DFT results

Formula, Symmetry, System, Method, Result
AsP2Sb3Sc6, #12, "-1.5% biaxial strain in the (010) plane, other dimensions held", r²SCAN, mean distance to the nearest neighbour 2.717 Å; shortest distance from P to its first shell of neighbours 2.658 Å; longest distance from P to its first shell of neighbours 2.678 Å
BaO8Sb2Si, #12, on the lattice of BaSiP2O8, HSE06, mean distance to the nearest neighbour 1.850 Å; mean distance from the Sb site to its 4 nearest neighbours 1.872 Å